a mean-field microkinetic model on optB88-vdW//rev-vdW-DF2 (worse than guessing on published processes) gives thermal ALD of ZrAl3 on Al-terminated D023-ZrAl3(110) from Zr(N(CH3)2)3Cp, then Al(CH3)3, then H2 (doses: 10 Pa for 2 s then 100 Pa for 10 s then 100 Pa for 10 s, with 5 s purges) (remark: this model missed its lab check; the model has no sink for the precursor's carbon, so any that stays limits growth; no growth of ZrAl3, with solid ZrN favoured; that may be false, as this functional puts deposition too far uphill) a net Al growth per cycle at 100 °C of -0.016 atoms/nm² and a net Zr growth per cycle at 100 °C of 0.00 atoms/nm².
a mean-field microkinetic model on r²SCAN+rVV10//rev-vdW-DF2 (worse than guessing on published processes) gives thermal ALD of CuAl on Al/Cu-terminated η2-CuAl(001) (axes b < c < a) from [CuCl]3, then AlH(CH3)2 (doses: 10 Pa for 2 s then 100 Pa for 10 s, with 5 s purges) (remark: this model missed its lab check; growth may be false or begin too cold, as the functionals may put it too far downhill; growth from the precursor alone may be false; saturation is unsure, as dense layers rebuild the surface; unlimited, CVD-like growth from an endless supply of gas, off the film's composition; the amount may depend on the film's assumed reach; the co-reactant alone keeps depositing its own metal) a net Al growth per cycle at 200 °C of 340 atoms/nm², a net Cu growth per cycle at 200 °C of 74 atoms/nm², a net Al growth per cycle at 300 °C of 37000 atoms/nm², a net Cu growth per cycle at 300 °C of 79 atoms/nm², a net Al growth per cycle at 400 °C of 940000 atoms/nm² and a net Cu growth per cycle at 400 °C of 80 atoms/nm².
a mean-field microkinetic model on RPBE//rev-vdW-DF2 (worse than guessing on published processes) gives thermal ALD of CuAl2 on Al/Cu-terminated θ-CuAl2(101) from Cu(hfac)2, then Al(N(CH3)2)3, then H2 (doses: 10 Pa for 2 s then 100 Pa for 10 s then 100 Pa for 10 s, with 5 s purges, hfac: hexafluoroacetylacetonate) (remark: this model missed its lab check; the precursor already loosens a ligand as it lands; the model has no sink for the precursor's carbon, so any that stays limits growth; saturation is unsure, as dense layers rebuild the surface; no growth of CuAl2, with solid C favoured; that may be false, as this functional puts deposition too far uphill) a net Al growth per cycle at 100 °C of 0.00 atoms/nm², a net Cu growth per cycle at 100 °C of 0.00 atoms/nm², a net Al growth per cycle at 200 °C of 0.00 atoms/nm² and a net Cu growth per cycle at 200 °C of 0.00 atoms/nm².
a mean-field microkinetic model on rev-vdW-DF2 (worse than guessing on published processes) predicts that thermal ALD of RuAl on Al/Ru-terminated RuAl(110) from RuCp2, then Al(CH3)3 (doses: 10 Pa for 2 s then 100 Pa for 10 s, with 5 s purges) (remark: this model missed its lab check; the model has no sink for the precursor's carbon, so any that stays limits growth; no growth of RuAl, with solid C favoured; that may be false, as this functional puts deposition too far uphill) has a net Al growth per cycle at 100 °C of 0.00 atoms/nm², a net Ru growth per cycle at 100 °C of 0.00 atoms/nm², a net Al growth per cycle at 200 °C of 0.00 atoms/nm², a net Ru growth per cycle at 200 °C of 0.00 atoms/nm², a net Al growth per cycle at 300 °C of 0.00 atoms/nm² and a net Ru growth per cycle at 300 °C of 0.00 atoms/nm².